When PtTeSe/zirconium disulfide bilayer is calculated with r²SCAN+rVV10 with HSE06 band edges, the electron barrier from the lower sheet into the upper is 0.416 eV.
When Fm-3m NaCl(100) on Imma SiB3(110) is calculated with r²SCAN+rVV10, the work of separation is 0.334 J/m², the shortest distance across is 1.91 Å and the interface dipole is -1.93 eV.
We ran r²SCAN+rVV10 on the Ti3Se4 (10-10) (P6_3/m)/YbHg (110) (Pm-3m) interface and found that its work of separation is 1.62 J/m², its shortest distance across is 2.88 Å and its contact potential is 1.31 eV.
We ran r²SCAN+rVV10 on the holmium (0001) (P6_3/mmc)/aluminum nitride (0001)B (P6_3mc) interface, lattice match 2 and found that its shortest distance across is 2.42 Å and its interface dipole is 0.919 eV.
We ran DFT-r2SCAN on the (2 1 1) surface plane of silica (SiO2) [Pn-3m, no. 224] and found that its surface energy is 1.31 J/m². Measurements on SiO2 (amorphous) find a mean surface energy of 0.27 J/m² (surface enthalpy).
When Fm-3m KF(100) on Fm-3m MgSe(100), fit 2 is calculated with r²SCAN+rVV10 with HSE06 band edges, the valence offset (film less substrate) is -5.19 eV and the conduction offset (film less substrate) is 0.676 eV.
We ran r²SCAN+rVV10 on P4/mmm TiAl(110) on Pm-3m ScPt3(100), fit 2 and found that its work of separation is 5.66 J/m², its shortest distance across is 2.63 Å and its contact potential is -1.06 eV.
We ran DFT-r2SCAN on the (211) surface of CsCl-type MgPd [Pm-3m] and found that its surface energy is 1.37 J/m².
When I4/mmm In(101) on R-3c Ga2O3(0001) is calculated with r²SCAN+rVV10 (remark: this method failed a lab check: work of separation), the work of separation is 1.00 J/m².
We ran r²SCAN+rVV10 with HSE06 band edges on P-4m2 InGaSb2(100) [zincblende (110)] on F-43m CdTe(110) and found that its valence offset (film less substrate) is 0.761 eV and its conduction offset (film less substrate) is -0.418 eV.
When P63/mmc Dy(10-11) on Fm-3m CaF2(111) is calculated with r²SCAN+rVV10 with HSE06 band edges (remark: this method failed a lab check: a barrier's change between two metals on one substrate; 4f levels left out), the electron barrier is 1.86 eV and the hole barrier is 7.64 eV.
We ran DFT-r2SCAN on YU2C3 [I4/mmm, no. 139] and found that its computed band gap is 0.00 eV.
We ran DFT-r2SCAN on Hf3Zr3TaOs2 [I4mm, no. 107] and found that its volume is 19.8 Å³ per atom.
When the aluminum (100) (Fm-3m)/copper gallium oxide (01-12) (R-3m) interface is calculated with r²SCAN+rVV10, the shortest distance across is 1.82 Å and the interface dipole is 0.285 eV.
We ran r²SCAN+rVV10 on R-3m CdCl2(0001) on Pc Ag2ZnSiS4(010) and found that its work of separation is 0.227 J/m², its shortest distance across is 3.35 Å and its interface dipole is -0.167 eV.
We ran r²SCAN+rVV10 on Pnma Ni3B(010) on Fm-3m Na2Te(110), fit 2 and found that its shortest distance across is 2.50 Å and its interface dipole is 1.17 eV.
When magnesium orthosilicate (100) (Pnma) deposited on tin dioxide (101) (P4_2/mnm) is calculated with r²SCAN+rVV10 with HSE06 band edges, the valence offset (film less substrate) is -0.422 eV and the conduction offset (film less substrate) is 3.51 eV.
We ran r²SCAN+rVV10 with HSE06 band edges on aluminum fluoride (01-12) (R-3c) deposited on strontium germanate (10-1) (C2/c) and found that its valence offset (film less substrate) is -3.03 eV and its conduction offset (film less substrate) is 2.45 eV.
When a PaHfN2(0 0 1) slab [P4/mmm, no. 123] is calculated with DFT-r2SCAN, the surface energy is 1.81 J/m².
We ran r²SCAN+rVV10 with HSE06 band edges on Fm-3m ScSb(100) on Fm-3m CaSe(100) (remark: this method failed a lab check: a barrier's change between two metals on one substrate) and found that its electron barrier is 0.802 eV and its hole barrier is 2.04 eV.
When the strontium hydride chloride (101) (P4/nmm)/IGZO (11-20) (R3m) interface is calculated with r²SCAN+rVV10, the work of separation is 1.07 J/m², the shortest distance across is 1.69 Å and the interface dipole is -0.190 eV.
We ran r²SCAN+rVV10 on the germanium dioxide (110) (P4_2/mnm)/copper gallium diselenide (101) (I-42d) interface and found that its work of separation is 0.787 J/m², its shortest distance across is 1.96 Å and its interface dipole is 0.601 eV.
We ran r²SCAN+rVV10 on the cobalt aluminide (110) (Pm-3m)/lithium hexafluorozirconate (10-10) (P-31m) interface and found that its shortest distance across is 2.66 Å and its interface dipole is 0.684 eV.
When the In0.5Ga0.5As/In0.125Ga0.875As0.75Sb0.25 interface (substrate: InP(001)) is calculated with HSE06+SOC, the electron barrier from the first layer into the second is 0.190 eV, the hole barrier from the first layer into the second is -0.299 eV, the computed first layer's gap is 0.652 eV and the computed second layer's gap is 0.543 eV.
When the NbIr3 (110) (Pm-3m)/tin dioxide (110) (P4_2/mnm) interface is calculated with r²SCAN+rVV10, the shortest distance across is 2.08 Å and the interface dipole is -1.62 eV.
When the ruthenium dioxide (100) (P4_2/mnm)/lithium telluride (110) (Fm-3m) interface, lattice match 4 is calculated with r²SCAN+rVV10 (remark: this method failed a lab check: work of separation), the work of separation is 1.33 J/m².
When the Si0.6875Ge0.3125/silicon interface (substrate: Si(001)) is calculated with HSE06+SOC, the electron barrier from the first layer into the second is -0.0993 eV, the hole barrier from the first layer into the second is 0.326 eV, the computed first layer's gap is 0.896 eV and the computed second layer's gap is 1.12 eV.
We ran DFT-r2SCAN on Be5Zn7P8 [P-4m2, no. 115] and found that its strain at the best match to Si(001) that keeps its symmetry is 0.4 %, its smallest cell that fits Si(001) within 2% is 59 Å², its strain at the best simple match to Si(001) that keeps its symmetry is 0.4 % and its strain at the best simple match to Si(001) is 0.4 %.
When the aluminum (111) (Fm-3m)/potassium hexachlorostannate (110) (Fm-3m) interface, lattice match 3 is calculated with r²SCAN+rVV10 with HSE06 band edges (remark: this method failed a lab check: a barrier's change between two metals on one substrate), the electron barrier is 0.0875 eV and the hole barrier is 3.61 eV.
When the indium arsenide/In0.1875Al0.5625Ga0.25As0.375Sb0.625 interface (substrate: InP(001)) is calculated with HSE06+SOC, the electron barrier from the first layer into the second is 1.19 eV, the hole barrier from the first layer into the second is -0.230 eV, the computed first layer's gap is 0.319 eV and the computed second layer's gap is 1.28 eV.
When Im-3m W(110) on I4mm Pb2ZrTiO6(110) [perovskite (100)] is calculated with r²SCAN+rVV10, the shortest distance across is 2.00 Å and the interface dipole is 1.64 eV.
When In0.3125Ga0.6875As/In0.125Al0.875As0.25P0.75 on In0.25Ga0.75As(001) is calculated with HSE06+SOC, the electron barrier from the first layer into the second is 0.294 eV, the hole barrier from the first layer into the second is 0.639 eV, the computed first layer's gap is 0.809 eV and the computed second layer's gap is 1.74 eV.